{"formula": "amorphous InGaZnO4 (a-InGaZnO4)", "case": "In atom (bonded to 5 O; to 6 O without the defect; 2.48 Å from the defect) at an O vacancy holding one H (charge -1; as H on metal; the missing O was bonded to 1 In, 2 Ga and 1 Zn; nearest metals Zn at 1.8 Å, Ga at 2.2 Å, Ga at 2.4 Å, In at 2.5 Å and Ga at 2.9 Å)", "xc": "r²SCAN", "remark": "not checked against measurements; a learned potential made the glass; it may ionize in a larger cell; metals trap two of the electrons, and in HSE06 such forms are almost never as stable as charge +1; includes a lasting rearrangement of the glass; without the cell's charged background, about 0.2 eV higher per unit of positive charge; with the core hole its sign may differ", "In 1s binding energy shift without final-state effects, relative to the In average in the defect-free film [eV]": 0.16, "In 1s binding energy shift in the initial-state approximation, relative to the same atom without the defect [eV]": 0.41}
{"formula": "gas-phase reaction PtBr3 → PtBr2 + Br", "xc": "ωB97M(2)//PBE0-D3(BJ)", "remark": "not checked against measurements; spin-orbit coupling is treated only roughly", "bond strength as the dissociation enthalpy at T = 298 K [kJ mol⁻¹]": 154.8}
{"formula": "amorphous In-Ga-Zn-O (In:Ga:Zn = 3:1:2)", "case": "O atom (bonded to 2 In and 1 Zn; 3.31 Å from the defect) at interstitial H (charge -1; as a hydroxyl; nearest metals Ga at 2.4 Å, In at 2.6 Å, In at 2.7 Å, Zn at 3.3 Å and In at 3.6 Å)", "xc": "HSE06 on r²SCAN geometries", "remark": "such values missed their lab check; a learned potential made the glass; it may ionize in a larger cell; metals trap two of the electrons, and in HSE06 such forms are almost never as stable as charge +1", "¹⁷O quadrupole coupling C_Q (eQV_zz/h) [MHz]": 4.49}
{"formula": "amorphous In-Ga-Zn-O (In:Ga:Zn = 1:4:1)", "case": "Ga atom (neighbours O at 1.78, 1.85 and 1.85 Å; nearest metal In at 3.01 Å; 1.67 Å from the defect) at an O vacancy (charge +1; the missing O was bonded to 1 In, 1 Ga and 1 Zn; nearest metals Ga at 1.7 Å, In at 2.0 Å, Zn at 2.5 Å, Ga at 3.2 Å and Ga at 3.5 Å)", "xc": "HSE06 on r²SCAN geometries", "remark": "a learned potential made the glass; this form is never the stable one in HSE06", "l = 0 component of the spin population in the atom's PAW augmentation sphere [electrons]": 0.042, "n_p↑ − n_p↓ within the atomic PAW sphere [electrons]": 0.073, "l = 2 spin population in the atom's PAW augmentation sphere [electrons]": 0.017}
{"formula": "amorphous In-Ga-Zn oxide (In:Ga:Zn = 2:1:2)", "case": "O atom (bonded to 1 In and 2 Ga; 2.86 Å from the defect) at interstitial H (charge -1; as H on metal; nearest metals Ga at 1.6 Å, Ga at 2.1 Å, Zn at 2.9 Å, Ga at 3.2 Å and Ga at 3.2 Å)", "xc": "HSE06 on r²SCAN geometries", "remark": "such values missed their lab check; a learned potential made the glass; usually not the lowest form at this charge; the sign means little, as η is near 1", "¹⁷O quadrupole coupling C_Q (eQV_zz/h) [MHz]": 4.05}
{"formula": "clean Si(001)-(2×1) surface with As as the topmost atomic layer", "case": "reaction Si (adatom) + As (top layer) → Si (top layer) + As (adatom) (incorporation of an adatom), A = 2.36 nm² per surface cell", "xc": "RPBE//r²SCAN+rVV10", "remark": "not checked against measurements", "ΔE of incorporation (negative = energetically favorable) [eV]": -0.06}
{"formula": "Al2Cu", "sg": "I4/mcm", "case": "argon replacing aluminum (Ar_Al)", "xc": "PBEsol + defect scattering theory", "remark": "not checked against measurements", "average residual resistivity per at.% over crystal directions, dilute limit [μΩ cm per at.%]": 12.3}
{"formula": "tetragonal (P42/nmc) HfO2 with Si on 6.25% of the cation sites", "case": "clamped to the polar phase's (111) plane at 0% biaxial strain, in its own lowest orientation, one quasi-random Hf30Si2O64 cell", "xc": "GGA-PBEsol", "remark": "the same calculation in r2SCAN+rVV10 missed its lab check; the tetragonal cell is distorted, and is tetragonal only on average", "energy difference from the polar Pca2_1 film, E − E_film(Pca2_1) [meV per formula unit]": -5.6}
{"formula": "fcc copper(111) electrodes sandwiching roughly 15 Å of melt-quenched TiN", "case": "mean of 3 small samples, listed from the bottom up, close-packed rows parallel, the two leads twinned", "xc": "r²SCAN", "remark": "this method missed its lab check; a learned potential made the glass; the film is partly ordered", "lowest unrelaxed work of separation among the cuts [J/m²]": 2.06, "relaxed work of separation at the weakest rigid cut [J/m²]": 1.59}
{"formula": "H abstraction from SiH3N(C(CH3)(NCH3))(CH3)* by the Si-terminated CoSi2(111) surface to give SiH2N(C(CH3)(NCH3))(CH3)* and H*", "xc": "harmonic transition-state theory on rev-vdW-DF2", "remark": "this method missed its lab check on barriers; the saddle is mainly another motion than the bond's breaking", "decadic logarithm of the forward rate coefficient in s⁻¹ at 200 °C": 7.8, "decadic logarithm of the forward rate coefficient in s⁻¹ at 300 °C": 8.5, "decadic logarithm of the forward rate coefficient in s⁻¹ at 400 °C": 9.1, "log10 of the reverse rate coefficient in s⁻¹ per surface site at 300 °C, for unit coverages of the reacting species": -4.7, "log₁₀ of the surface reaction probability per collision from the gas phase at 300 °C": -1.7}
{"formula": "antiferrodistortive TiSrO3", "case": "vacancy–hydrogen defect pair (V_Sr–H_i), defect charge 0, electron spin 1/2, point symmetry ~C1", "xc": "r²SCAN on HSE06 geometries", "remark": "this charge is never the stable one; some of the distortion may be the host's own", "summed spin population Σρ(H) [electrons]": 0.00, "summed spin population Σρ(O) [electrons]": 1.09, "summed spin population Σρ(Sr) [electrons]": -0.01, "summed spin population Σρ(Ti) [electrons]": -0.08}
{"formula": "O at an interstitial site in amorphous In-Ga oxide (In:Ga = 1:5 at. ratio)", "case": "site geometry at q = 0: peroxide, O(1)–Ga 1.89 Å, O(1)–In 2.19 Å, O(2)–Ga 1.92, 1.99 Å", "xc": "HISS", "remark": "a learned potential made the glass; not checked against measurements, and a related check on crystals missed; one site in one model", "(0/−2) thermodynamic transition level below the conduction band edge [eV]": 1.75, "(0/−2) thermodynamic transition level above the valence band edge [eV]": 2.42}
{"formula": "first transition state in the aqueous cleavage of the Si-N bond of Si(NH2)-NH at a corner of the cage Si4(NH)6, whose other corners bear H (a cluster model of silicon nitride) by HF2⁻", "case": "3 further explicit waters, etchant at 1 mol/L, associative path; at this point: Si-F forms", "xc": "ωB97M-V/SMD//B3LYP-D4", "WBI(Si–N_leaving)": 0.70, "partial charge on the central Si from IAO population analysis [e]": 1.71, "IAO-derived partial atomic charge on the N being displaced [e]": -1.18, "WBI of the forming Si–F bond": 0.18}
{"formula": "amorphous Si3N4 film surface with NH2 and NH site densities of 4.3 and 4.3 nm⁻², respectively", "case": "RuO4 adsorbed on a full inhibitor layer of acetylacetone (enol) (bound by Hacac + NH2* → C5H7O2* + NH3; 3.4 per nm²), A = 1.16 nm² per cell", "xc": "optB88-vdW//r²SCAN+rVV10", "remark": "not checked against measurements; one patch of a glass that a learned potential made; the slab has a lower form", "molecular E_ads, negative for exothermic adsorption [eV]": -0.56}
{"formula": "perovskite SrHfO3 with 1 Hf substituting for Sr and 1 Sr vacancy per 8 formula units", "case": "lowest arrangement found, stress-free, space group Pmm2, pseudocubic axes a ≤ b ≤ c, single domain at 0 K and fixed strain", "xc": "GGA-PBEsol", "remark": "the same calculation in r2SCAN+rVV10 missed its lab check", "isotropic average of the static dielectric tensor": 29.2, "ε_s along a": 37.0, "zero-frequency dielectric constant for E ∥ b": 25.8, "ε_c(0)": 24.9}
{"formula": "Si3Ge (P-4m2) with P on 3.12% of the Ge sites (3.8×10²⁰ cm⁻³)", "case": "ordered alloy, periodic array of neutral dopants, at the undoped r2SCAN lattice, no spin-orbit coupling", "xc": "TASK on r²SCAN geometries", "remark": "the same calculation in HSE06 missed its lab check; the sampled k-points may miss some valleys", "optical effective mass for the same electron doping modelled by a uniform neutralising background instead of dopants [m0]": 0.431, "unscreened plasma energy ħω_p of the undoped host at the same electron density in jellium [eV]": 1.10}
{"formula": "non-crystalline AlF3", "case": "reaction Al(C2H5)2* + F* + C2H6(g) → Al(C2H5)3* + HF(g) at a top Al atom (originally bonded to 5 F), surface area of 1.39 nm² per cell", "xc": "rev-vdW-DF2//r²SCAN+rVV10", "remark": "not checked against measurements; a state may be metastable; one site of one small amorphous model", "reaction energy of the ligand uptake step [eV]": 3.06}
{"formula": "Al- and F-doped o-ZrO2 (Pca2₁), Al on 6.25% of cation sites and F on 3.12% of anion sites", "case": "unstressed, a single quasi-random Zr30Al2O62F2 supercell, uniform P reversal in which polar and spacer layers trade places", "xc": "r²SCAN", "remark": "the same calculation in r2SCAN+rVV10 missed its lab check; real films switch at far lower fields", "forward intrinsic coercive field (maximum-slope estimate from the switching path) [MV/cm]": 7.2, "intrinsic coercive field from max. dE/dP along the path, backward switching [MV/cm]": 3.6}
{"formula": "gaseous HfMe(NMe2)⁺", "case": "doublet, cation of: (dimethylamido)(methyl)hafnium", "xc": "ωB97X-D3(BJ)", "energy of zero-point vibrations [eV]": 3.177}
{"formula": "pristine (100) surface of TiN", "case": "reaction Ru(dmbd)(CO)3 → Ru(CO)3* + dmbd* (Ru(dmbd)(CO)3 = tricarbonyl(2,3-dimethylbutadiene)ruthenium) at a full inhibitor layer of acetylacetone (enol) (bound by Hacac → C5H7O2* + ½ H2; 3.4 per nm²), A = 1.78 nm² per cell", "xc": "rev-vdW-DF2//r²SCAN+rVV10", "remark": "not checked against measurements; from a constrained structure, not a true saddle; its electronic state is in doubt", "reaction barrier from the adsorbed state [eV]": 6.61}
{"formula": "RuAl", "sg": "Pm-3m", "case": "randomly placed interstitial N atoms, 11.8 per 100 lattice sites, atoms at rest, averaged over directions", "xc": "PBEsol + Kubo-Greenwood", "remark": "not checked against measurements", "ρ_0 [micro-ohm cm]": 90.2, "residual resistivity per unit defect concentration [μΩ cm per % of sites]": 7.6}
{"formula": "amorphous Ta2O5 surface bearing 4.7 OH groups per nm²", "case": "H2O adsorbed on a full inhibitor layer of acetylacetone (enol) (bound by Hacac + OH* → C5H7O2* + H2O; 3.1 per nm²), A = 1.27 nm² per cell", "xc": "rev-vdW-DF2//r²SCAN+rVV10", "remark": "r2SCAN+rVV10 missed its lab check on layers' densities and losses; one patch of a glass that a learned potential made; the slab has a lower form", "molecular E_ads, negative for exothermic adsorption [eV]": -0.49}
{"formula": "Cu", "sg": "Fm-3m", "case": "[010]-oriented step edge on the (100) face, 6-fold coordinated Cu atom (neighbors within 3.03 Å) on the stepped (701) surface with 12.5 Å wide terraces and unreconstructed single-layer steps", "xc": "GGA-PBEsol", "outward relaxation perpendicular to the vicinal surface relative to the bulk-terminated position [Å]": -0.13, "average bond length change relative to bulk [%]": -2.6, "centre of the occupied d band (ε_d − E_F) [eV]": -2.30}
{"formula": "monoclinic HfO2", "case": "molybdenum replacing hafnium (Mo_Hf)", "xc": "DD-RSH-CAM", "remark": "less sure for a partly filled d or f shell", "(+2/+1) thermodynamic transition level above the valence band edge [eV]": 2.42, "(+2/+1) thermodynamic transition level below the conduction band edge [eV]": 4.36, "(+1/0) thermodynamic transition level above the valence band edge [eV]": 3.03, "donor ionization energy (+1/0) [eV]": 3.75, "acceptor ionization energy (0/−1) [eV]": 4.45, "(0/−1) thermodynamic transition level below the conduction band edge [eV]": 2.33}
{"formula": "the aqueous cleavage of the Si-C bond of Si(OSiH3)3-CH3 (a cluster model of a low-k organosilicate) by F⁻", "case": "3 further explicit waters, etchant at 1 mol/L, associative path", "xc": "ωB97M-V/SMD//B3LYP-D4", "remark": "this method missed its lab check; B3LYP-D4 and ωB97M-V disagree, so the saddle may be misplaced", "Gibbs energy of activation at 25 °C taken as the largest increase from the reactants or any preceding minimum [kJ mol⁻¹]": 188.1, "log10(k_Eyring/s⁻¹) per bond at 25 °C with 1 mol/L etchant": -20.2, "log_10 of the second-order transition-state theory rate constant per bond in M⁻¹ s⁻¹ (25 °C, dilute limit)": -20.2}
{"formula": "amorphous hydrogenated silicon-rich nitride (SiN:H) with 13 atomic percent hydrogen (simulation cell Si52N56H16)", "case": "reaction Si-Si + H2O → Si-OH + H-Si of one molecule with one Si-Si bond, one typical site, d(Si–Si) = 2.34 Å, attacked Si bound to 3 N + 1 Si, leaving Si to 2 N + 2 Si, ∠(attacked–leaving–neighbor) = 98°, 118°, 121°", "xc": "r²SCAN on r²SCAN+rVV10 geometries", "remark": "the same calculation in r2SCAN+rVV10 missed its lab check on reaction energies; the glass is a bond-switching model", "energy change on reaction, starting from the free gas and the gas-free glass (negative when favoured) [eV]": 0.38}
{"formula": "ring fragment cyclo[C(CH2CH3)(SiCl2)CHCHCHCH] adsorbed on the Si-terminated NiSi2(111) facet", "xc": "RPBE//rev-vdW-DF2", "remark": "the same calculation in rev-vdW-DF2 missed its lab check", "formation energy referenced to gas-phase CH4, SiH4, HCl and H2 [eV]": 7.05}
{"formula": "loss of H⁺ from the neutral complex [AuCl(H2O)] to give [AuCl(OH)]⁻ in water", "xc": "ωB97M-V/SMD//B3LYP-D4 with 12 explicit outer waters plus a DLPNO-CCSD(T) correction found without them", "remark": "the same calculation in ωB97M-V/SMD missed its lab check; the method's mean absolute error on like measurements is 1.9 log units", "acid dissociation exponent at 25 °C": 6.7}
{"formula": "zincblende SiGe", "case": "palladium replacing silicon (Pd_Si), ordered phase of the alloy, minimum-energy defect configuration at each q", "xc": "DD-r²SCAN", "remark": "the same atoms are lower as another defect; the spin is unsure; not checked against measurements", "(+1/0) thermodynamic transition level above the valence band edge [eV]": 0.26, "pressure dependence of the (+1/0) level above E_V, d(E_T − E_V)/dP [meV/GPa]": -5, "pressure derivative of the (+1/0) level depth below the conduction-band minimum [meV/GPa]": -11}
{"formula": "methylated amorphous SiO2 (a model of SiOCH), with 2.8 Si-CH3 and 1.4 OH per nm²", "case": "reaction O-H* + Ru(EtCp)2 → O-Ru(EtCp)* + EtCpH (Ru(EtCp)2 = bis(ethylcyclopentadienyl)ruthenium) at a full inhibitor layer of tris(dimethylamino)(methyl)silane (bound by SiMe(NMe2)3 + H* → SiC5H15N2* + C2H7N; 0.7 per nm²), 1.45 nm² cell, gas at 10 Pa", "xc": "transition-state theory on HSE06-D3(BJ)//r²SCAN+rVV10", "remark": "not checked against measurements; one patch of a glass that a learned potential made; the slab may have a lower form; with estimated vibrations", "activation energy for reaction out of the adsorbed state from the Arrhenius equation at 250 °C [eV]": 2.51, "log10 of the forward rate constant from the adsorbed state (s⁻¹) at 250 °C": -11.0, "base-10 logarithm of the reverse rate coefficient in s⁻¹ at 250 °C": 8.4, "k_B T² d ln k_des/dT for the gaseous product at 250 °C [eV]": 1.18, "log10 of the rate coefficient for desorption of the gaseous product in s⁻¹ at 250 °C": 7.8, "log10 of the probability of reaction per gas-surface collision at 250 °C": -23.4}
{"formula": "the reaction SiN(CH3)2* + H* → HN(CH3)2* + Si* on Si-terminated hexagonal MoSi2(10-11)", "xc": "harmonic transition-state theory on r²SCAN+rVV10//rev-vdW-DF2", "remark": "the same calculation in rev-vdW-DF2 missed its lab check on barriers; the saddle is only one stage's, and another may be higher; DFT didn't follow the whole path", "log10(k_f/s⁻¹) at 200 °C, per site at unit coverages": -4.7, "log10(k_f/s⁻¹) at 300 °C, per site at unit coverages": -1.6, "log10(k_f/s⁻¹) at 400 °C, per site at unit coverages": 0.7, "log10 of the reverse rate coefficient in s⁻¹ per surface site at 300 °C, for unit coverages of the reacting species": 2.9}
{"formula": "neutral Si–Ge bond hydrolysis in SiH2(OH)–Ge(SiH3)3 (SiGe cluster model) in water", "case": "pure water, 3 explicit water molecules added, via the associative pathway", "xc": "r²SCAN-D4/SMD//B3LYP-D4", "remark": "this method missed its lab check; the change with temperature is unreliable; ωB97M-V's barriers for Ge and SiGe are far above those from measured etch rates", "decadic logarithm of the Eyring–Polanyi rate per bond in s⁻¹ at 80 °C in neat water": 4.3, "decadic logarithm of the Eyring–Polanyi rate per bond in s⁻¹ at 160 °C in neat water": 4.5}